{"formula": "Pb4Sn3S7", "sg": "Imm2", "case": "neutral Sn-on-S antisite (site 3 of 7), 28-atom cell, from the pure elements", "xc": "vdW-DF-cx", "remark": "doubtful: it includes the strain energy of another functional's geometry", "formation energy E_f [eV]": 2.9}
{"formula": "GaAlBN3", "sg": "Cc", "case": "neutral aluminum vacancy (VAl), periodic cell with 36 atoms", "xc": "DFT-HSE06", "calculated largest energy gap near the Fermi level [eV]": 2.740, "calculated HOMO-LUMO gap [eV]": 0.716, "total spin magnetic moment of the cell [μB]": 3, "highest spin moment of any atom [μB]": 0.571}
{"formula": "RbMgBO3", "sg": "P2_13", "case": "neutral interstitial boron (B_i), periodic cell with 24 atoms", "xc": "SCAN", "total spin magnetic moment of the cell [μB]": 1, "highest spin moment of any atom [μB]": 0.122, "median ħω of optical transitions [eV]": 11.69}
{"formula": "CoPt2", "sg": "Cmcm", "xc": "PBEsol+SOC", "net spin moment [μB/atom]": 0.8}
{"formula": "ScGa3Al3N7", "sg": "Cm", "case": "neutral H interstitial, 42-atom cell, from the pure elements", "xc": "DFT-HSE06", "remark": "doubtful: it includes the strain energy of another functional's geometry", "formation energy E_f [eV]": 2.6}
{"formula": "CsRbNbVN4", "sg": "F-43m", "xc": "DFT-HSE06", "volumetric mass density [g/cc]": 4.466, "average nearest-neighbour interatomic distance [Å]": 2.239, "length of lattice vector a [Å]": 8.537, "average distance d_avg from V to the 4 nearest atoms [Å]": 1.783, "average distance d_avg from Nb to the 4 nearest atoms [Å]": 1.913}
{"formula": "Sn2MgO3", "sg": "Pmn21", "xc": "DFT-PBEsol", "heat of formation [eV atom⁻¹]": -1.6}
{"formula": "VOF2", "sg": "Pnn2", "xc": "DFT-r2SCAN", "highest spin moment of any atom [μB]": 0.816}
{"formula": "Mo3VSeTe7", "sg": "P3m1", "xc": "DFT-r2SCAN", "highest spin moment of any atom [μB]": 1.202}
{"formula": "SrCu12", "sg": "C2/m", "xc": "DFT-r2SCAN", "length of lattice vector a [Å]": 9.780, "b [Å]": 8.514, "unit-cell parameter c [Å]": 4.812}
{"formula": "SrMgRh2Ge2", "sg": "P4mm", "case": "neutral rhodium vacancy (VRh), periodic cell with 24 atoms", "xc": "DFT-PBEsol", "density of states within about 0.4 eV of the Fermi energy [states/eV per atom]": 0.445}
{"formula": "Au2HgSiSTe2Se", "sg": "Cm", "xc": "DFT-PBEsol", "average volume per atom [Å³/atom]": 26}
{"formula": "NpSbSe", "sg": "P4/nmm", "xc": "DFT-HSE06", "density of states within about 0.4 eV of the Fermi energy [states/eV per atom]": 0.107, "spin polarization P close to the Fermi level [%]": 56.95, "highest spin moment of any atom [μB]": 3.685}
{"formula": "Ba2SrTaO6", "sg": "C2/m", "case": "(010) surface, 9.1 Å film", "xc": "DFT-PBEsol", "density of states within about 0.2 eV of the Fermi energy [states/eV per atom]": 1.010}
{"formula": "KSnFBr2", "sg": "P2_1/m", "case": "ultrathin sheet, 1L", "xc": "SCAN", "calculated energy band gap [eV]": 3.5}
{"formula": "YFe2GeP", "sg": "I4mm", "xc": "DFT-PBEsol", "density of states within about 0.4 eV of the Fermi energy [states/eV per atom]": 0.683}
{"formula": "Nb3Si2", "sg": "P4/mbm", "case": "Sb substituting for Si, 1 in 12", "xc": "r2SCAN+SOC", "density of states within about 0.4 eV of the Fermi energy [states/eV per atom]": 0.559}
{"formula": "ZnTe", "sg": "P42/mnm", "case": "(100) surface, 11.1 Å film", "experiment": "ZnTe (F-43m): electron affinity = 3.5 eV (approximate value)", "xc": "vdW-DF2", "conduction band minimum below the vacuum level [eV]": 4.1}
{"formula": "WMo3Se7Te", "sg": "P3m1", "case": "bismuth incorporated on the tungsten sublattice (BiW), 1 of 4 replaced", "xc": "r2SCAN+D3(BJ)-ATM", "substitutional energy [eV]": 5.1}
{"formula": "double perovskite La2NiTiO6", "xc": "DFT-PBEsol", "remark": "doubtful", "average electron effective mass [mₑ]": 1.07}
{"formula": "Nb4Rh4AsP3", "sg": "Pm", "xc": "PET-MAD-S 1.6 (machine-learned potential)", "heat of formation [eV atom⁻¹]": -0.9}
{"formula": "Ca2Pt4Ga3Al", "sg": "P-4m2", "case": "neutral platinum vacancy (VPt) (site 2 of 3), periodic cell with 30 atoms", "xc": "DFT-PBEsol", "density of states within about 0.4 eV of the Fermi energy [states/eV per atom]": 0.448}
{"formula": "NaTaBr6", "sg": "C2/m", "case": "sheet, 1 layer", "xc": "vdW-DF-cx", "IP [eV]": 6.8}
{"formula": "HfZr2SnS8", "sg": "P3m1", "case": "antimony incorporated on the sulfur sublattice (SbS) (site 1 of 8), 1 of 24 replaced", "xc": "r2SCAN+D3(BJ)", "substitutional energy [eV]": 2.5}